Nb3PTe3 [P63/m] was studied in r2SCAN, where its reflectivity at 450 nm equals 35 %, its reflectivity at 550 nm equals 44 %, its reflectivity at 633 nm equals 42 % and its reflectivity at 650 nm equals 42 %.
Within r2SCAN, LaYPd2 [Amm2] is found to have a reflectivity at 450 nm of 43 %, a reflectivity at 550 nm of 49 %, a reflectivity at 633 nm of 51 % and a reflectivity at 650 nm of 50 %.
Within r2SCAN, B2 C1 Ni2 Tb1 [No. 139] is found to have a reflectivity at 450 nm of 52 %, a reflectivity at 550 nm of 49 %, a reflectivity at 633 nm of 51 % and a reflectivity at 650 nm of 51 %.
Ga2 Ru1 Sc1 [No. 225] was studied in r2SCAN, where its reflectivity at 450 nm equals 47 %, its reflectivity at 550 nm equals 49 %, its reflectivity at 633 nm equals 46 % and its reflectivity at 650 nm equals 46 %.
Au2 Ca2 Sb1 [No. 71] was studied in r2SCAN+rVV10, where its reflectivity at 450 nm equals 55 %, its reflectivity at 550 nm equals 56 %, its reflectivity at 633 nm equals 50 % and its reflectivity at 650 nm equals 51 %.
Within r2SCAN, Ga1 Ir1 Rh1 Zr1 [No. 119] is found to have a reflectivity at 450 nm of 51 %, a reflectivity at 550 nm of 50 %, a reflectivity at 633 nm of 47 % and a reflectivity at 650 nm of 48 %.
Within r2SCAN, Ba1 Ir3 Zn2 [No. 191] is found to have a reflectivity at 450 nm of 64 %, a reflectivity at 550 nm of 65 %, a reflectivity at 633 nm of 66 % and a reflectivity at 650 nm of 67 %.
Within r2SCAN+rVV10, Ag3 Ba2 Bi4 In1 [No. 115] is found to have a reflectivity at 450 nm of 50 %, a reflectivity at 550 nm of 49 %, a reflectivity at 633 nm of 49 % and a reflectivity at 650 nm of 49 %.
Within r2SCAN, Li3AuHg2In3 [P-62m] is found to have a reflectivity at 450 nm of 68 %, a reflectivity at 550 nm of 67 %, a reflectivity at 633 nm of 62 % and a reflectivity at 650 nm of 63 %.
Ga1 Ni1 Pd1 Pt1 [No. 216] was studied in r2SCAN, where its reflectivity at 450 nm equals 53 %, its reflectivity at 550 nm equals 45 %, its reflectivity at 633 nm equals 47 % and its reflectivity at 650 nm equals 49 %.
Ca2 Ga1 O1 Sc1 [No. 123] was studied in r2SCAN, where its reflectivity at 450 nm equals 43 %, its reflectivity at 550 nm equals 50 %, its reflectivity at 633 nm equals 55 % and its reflectivity at 650 nm equals 54 %.
Within r2SCAN, Hf1 Mg1 Pd1 [No. 129] is found to have a reflectivity at 450 nm of 60 %, a reflectivity at 550 nm of 57 %, a reflectivity at 633 nm of 52 % and a reflectivity at 650 nm of 51 %.
Within r2SCAN+rVV10, La6SiAs2Se3 [C2/m] is found to have a reflectivity at 450 nm of 30 %, a reflectivity at 550 nm of 27 %, a reflectivity at 633 nm of 23 % and a reflectivity at 650 nm of 24 %.
ZrAuZn [P-62m] was studied in r2SCAN, where its reflectivity at 450 nm equals 50 %, its reflectivity at 550 nm equals 57 %, its reflectivity at 633 nm equals 59 % and its reflectivity at 650 nm equals 59 %.
Within r2SCAN, Pt1 Si1 Y2 [No. 38] is found to have a reflectivity at 450 nm of 47 %, a reflectivity at 550 nm of 50 %, a reflectivity at 633 nm of 54 % and a reflectivity at 650 nm of 53 %.
Al1 Bi1 C2 Hf4 [No. 187] was studied in r2SCAN, where its reflectivity at 450 nm equals 42 %, its reflectivity at 550 nm equals 52 %, its reflectivity at 633 nm equals 53 % and its reflectivity at 650 nm equals 55 %.